rhombohedral Al2S3 [R-3c, No. 167]; r2SCAN shifted to the HSE06 gap; onset of direct absorption at 1 per μm: 4.12 eV; calculated onset above band gap: 0.75 eV; onset of direct absorption at 10 per μm: 4.60 eV; direct absorption at 589 nm: 0.00 per μm; efficiency of an ideal solar cell 0.5 μm thick by direct absorption: 0.0 %
triclinic C14H26CdN2O14S2 [P-1, No. 2]; r2SCAN+rVV10; field gradient Vzz (N): -9.18 ×10²¹ V/m²; field gradient's asymmetry (N): 0.28; quadrupole coupling size (N): 4.54 MHz; highest NQR line (N): 3.72 MHz; field gradient Vzz (Cd): -3.31 ×10²¹ V/m²; field gradient's asymmetry (Cd): 0.29
orthorhombic La3YSb2 [Ibam, No. 72]; r2SCAN+rVV10; volume: 32.0 Å³/atom
orthorhombic Rh3In2Sb [Cmcm, No. 63]; DFT (r2SCAN); permittivity at 633 nm (ε1): -5.9; permittivity at 633 nm (ε2): 17
Ta6PtSb [Pm-3]; DFT (r2SCAN); colour CIELAB (L*): 83; colour CIELAB (a*): -2; colour CIELAB (b*): 8; colour CIELAB (C*): 8
tetragonal CoZrSbO6 [P4_2nm, No. 102]; r2SCAN+U; mean spins with what they induce (Co): 4 μB
tetragonal Ti4NbIn5 [P4/mmm, No. 123]; DFT (r2SCAN); net moment: 0.00 μB/atom
monoclinic V4Cr2Zn3C3 [C2/c, No. 15]; DFT (r2SCAN); mean Bader charge (V): 1.22 e; mean Bader charge (Cr): 0.87 e; mean Bader charge (Zn): -0.48 e; mean Bader charge (C): -1.73 e